First-principles data

Task: estimate the HSEsol result for the (001) facet of orthorhombic Zr2InN (zirconium indium nitride) [Cmcm] (9.2 Å thick film).
Answer: work function φ 3.51 eV

Q: What does DFT (r2SCAN) give for the (100) facet of orthorhombic WCrB (tungsten chromium boride) [Immm] (9.1 Å thick film)?
A: The work function φ is 4.52 eV.

Q: What does DFT (r2SCAN) give for the (100) surface of Ti2VC3 [I4/mmm] (4.5 Å film)?
A: The work function φ is 4.07 eV.

Q: What does HSE12s give for the (110) surface of Ir4Rh4Ni [I4/mmm] (11.3 Å film)?
A: The work function φ is 5.25 eV.

Q: What does DFT (PBEsol) give for the (11-20) facet of hexagonal TiIrGe (titanium iridium germanide) [P-6m2] (10.6 Å thick film)?
A: The work function φ is 4.61 eV.

Q: What does hybrid DFT (HSE06) give for the tetragonal intermetallic Sr4Mg5La (101) surface [P4/mmm] (12.0 Å thick film)?
A: The work function φ is 2.89 eV.

Q: What does vdW-DF-cx give for the (110) surface of Nb3MoRu [Cmcm] (8.7 Å film)?
A: The work function φ is 3.58 eV.

Q: What does DFT (r2SCAN) give for a (001) film of In2Se (about 9 Å thick)?
A: The work function φ is 3.94 eV.

Task: estimate the DFT (PBEsol) result for the (110) surface of MnCo5 [P4/mmm] (3.4 Å film).
Answer: work function φ 4.67 eV

Task: estimate the DFT (LDA) result for the (110) surface of Ag2SbTe2Se [Cmc21] (12.4 Å film).
Answer: work function φ 5.26 eV

Task: estimate the DFT (LDA) result for the orthorhombic intermetallic La5FeAg2 (100) surface [Pbam] (9.1 Å thick film).
Answer: work function φ 2.96 eV

Q: What does hybrid DFT (HSE06) give for the (001) facet of monoclinic VB3 (vanadium boride) [C2/m] (11.0 Å thick film)?
A: The work function φ is 4.40 eV.

Q: What does DFT (LDA) give for the (010) surface of WAs2 [Cmc21] (11.7 Å film)?
A: The work function φ is 4.97 eV.

Task: estimate the DFT (PBEsol) result for the tetragonal intermetallic Mo4Rh5Zn (110) surface [P4/mmm] (7.7 Å thick film).
Answer: work function φ 4.69 eV

Q: What does mBEEF give for the (001) facet of tetragonal ZrVGe (zirconium vanadium germanide) [I4/mmm] (14.4 Å thick film)?
A: The work function φ is 3.00 eV.

Q: What does hybrid DFT (HSE06) give for a (110) film of Nb2IrPd (about 8 Å thick, with Ta for the outermost Nb)?
A: The work function φ is 4.24 eV.

Q: What does BEEF-vdW give for the orthorhombic intermetallic Cu2In (001) surface [Cmcm] (4.3 Å thick film)?
A: The work function φ is 4.57 eV.

Task: estimate the hybrid DFT (HSE06) result for the orthorhombic intermetallic LaAgZn2 (001) surface [Pnma] (5.1 Å thick film).
Answer: work function φ 2.86 eV

Task: estimate the rev-vdW-DF2 result for a 2D sheet of orthorhombic TaPtSe5 (tantalum platinum selenide) [Cmcm] (layer count 1).
Answer: work function φ 5.55 eV

Task: estimate the DFT (r2SCAN) result for the tetragonal intermetallic Fe4Zn3 (101) surface [I4/mmm] (8.6 Å thick film).
Answer: work function φ 3.82 eV

Q: What does HSE12s give for the tetragonal intermetallic Sr2Pd (101) surface [I4/mcm] (7.6 Å thick film) (remark: doubtful: the cell's symmetry or starting geometry may have kept it from a lower structure)?
A: The work function φ is 2.68 eV.

Q: What does DFT (r2SCAN) give for the (11-20) facet of trigonal Au4In3Sb3 (gold indium antimonide) [P3m1] (4.6 Å thick film)?
A: The work function φ is 4.39 eV.

Q: What does MS1 give for the (11-20) surface of Ni6In2SnSb [P-6m2] (8.3 Å film)?
A: The work function φ is 4.57 eV.

Q: What does DFT (PBEsol) give for the trigonal intermetallic RuNi (11-20) surface [P3m1] (3.9 Å thick film)?
A: The work function φ is 4.56 eV.

Q: What does optPBE-vdW give for a 2D sheet of monoclinic PdV2S2Se4 [C2/m] (layer count 1)?
A: The work function φ is 5.51 eV.

Q: What does EV93 give for the (100) surface of Y2Au2Bi [P4/mbm] (11.8 Å film)?
A: The work function φ is 3.15 eV.

Task: estimate the DFT (r2SCAN) result for a (110)-oriented film of intermetallic YSc2Ni3 (with a thickness of about 9 Å).
Answer: work function φ 3.33 eV

Task: estimate the hybrid DFT (HSE06) result for a (100) film of VZnGa2 (about 9 Å thick, with Mo for the outermost V) (remark: doubtful).
Answer: work function φ 4.39 eV

Q: What does hybrid DFT (HSE06) give for the (101) facet of tetragonal LaRhSb2 (lanthanum rhodium antimonide) [P4/nmm] (12.0 Å thick film)?
A: The work function φ is 4.12 eV.

Q: What does r2SCAN+D3(BJ)-ATM give for the point defect B_C in a sheet of Sc4C2F3 (1 in every 8 substituted)?
A: The work function φ is 3.64 eV.

Task: estimate the hybrid DFT (HSE06) result for the cubic intermetallic PuRh3 (111) surface [Pm-3m] (11.4 Å thick film).
Answer: work function φ 3.96 eV

Q: What does rev-vdW-DF2 give for the (11-20) surface of AgAuCuSn [P3m1] (4.2 Å film)?
A: The work function φ is 4.55 eV.